Computed values

- gas-phase reaction SnF4(NH3) → SnF4 + NH3: a collision-limit estimate on CCSD(T)//PBE0-D3(BJ) (remark: not checked against measurements) upper-bound log10 k(p→∞) at 200 °C, with k in s⁻¹ 4.6, upper-bound log10 k(p→∞) at 300 °C, with k in s⁻¹ 6.8, upper-bound log10 k(p→∞) at 400 °C, with k in s⁻¹ 8.3
- amorphous oxide of In and Zn in the atomic ratio 1:3, O atom (bonded to 4 Zn; 2.57 Å from the defect) at an O vacancy (charge +2; the missing O was bonded to 4 Zn; nearest metals Zn at 2.4 Å, Zn at 2.5 Å, Zn at 2.5 Å, Zn at 2.6 Å and Zn at 2.8 Å): r2SCAN (remark: not checked against measurements; a learned potential made the glass; without the cell's charged background, about 0.2 eV higher per unit of positive charge; with the core hole its sign may differ) initial-state contribution to the O 1s binding energy shift from the average over O atoms in the defect-free film 0.67 eV, O 1s binding energy shift without final-state effects, relative to the same atom in the absence of the defect 0.55 eV
- NH3-aided aqueous reaction of water with the SnO2 model cluster Sn(OH)3-OSn(OH)3 that breaks the Sn–O bond, 3 additional explicit water molecules, 1 M etchant, hydrolysis: LC-ωPBE-D3(BJ)/SMD//B3LYP-D4 (remark: this method missed its lab check; includes the metal's uptake of water; the metal may hold too few waters; forms with a further bridge, which can be much lower, were left out) free energy of the pre-reaction complex with respect to the isolated reactants at 25 °C -97.7 kJ mol⁻¹, ΔG‡ (Sn–O cleavage, 25 °C, vs. separated reactants) -56.4 kJ mol⁻¹, G_rel of the product complex (25 °C, reference: infinitely separated reactants) -60.0 kJ mol⁻¹
- *CH3CHO → *CH3CO + *H over Rh(111): rev-vdW-DF2 (remark: this method missed its lab check; the saddle is mainly another motion than the bond's breaking) activation barrier relative to the adsorbed reactant 0.24 eV, E_TS relative to the gas-phase reactant -0.76 eV